DFT results

amorphous mixed oxide of indium, gallium and zinc in the atomic proportions 10:1:1, In atom (bonded to 5 O at 2.04 to 2.23 Å), pristine structure from quench run 4 by HSE06 on r²SCAN geometries (remark: such values missed their lab check, which had only other elements; a learned potential made the glass) -> quadrupole coupling C_Q of ¹¹⁵In 310 MHz